We ran r2SCAN + T-matrix and Boltzmann transport on Sr substituting for Si in 4H-silicon carbide (4H polytype, quasi-cubic (k) Si site, charge -2, no free-carrier scattering, 1e20 defects/cm³, averaged over directions) (remark: this method missed its lab check on dopants that give free carriers; the defect's scattering is probably a little low; may not be converged in the phonon mesh) and found that its phonon thermal conductivity k<sub>ph</sub> at room temperature for a Casimir length of 20 nm is 24.2 W m-1 K-1, its phonon thermal conductivity k<sub>ph</sub> at room temperature for a Casimir length of 100 nm is 49.6 W m-1 K-1 and its phonon thermal conductivity k<sub>ph</sub> at room temperature for a Casimir length of 1000 nm is 77.2 W m-1 K-1.